cubic In2O3, Mo substitutional on In paired with an Al substitutional on In (MoIn–AlIn), charge +1, spin 1, on the In site with 6 O at a mean 2.18 Å and the In site with 6 O at a mean 2.19 Å, about C1 symmetry, nucleus: In with 6 O at 2.13 to 2.26 Å, 3.39 Å from the atom with the most spin
functional: HSE06 hybrid DFT
remark: rough, as it's sensitive to the k-mesh; the isotropic part lacks core polarization
principal ¹¹⁵In hyperfine value (smallest in size): 106 MHz
principal ¹¹⁵In hyperfine value (middle in size): 106 MHz
principal ¹¹⁵In hyperfine value (largest in size): 113 MHz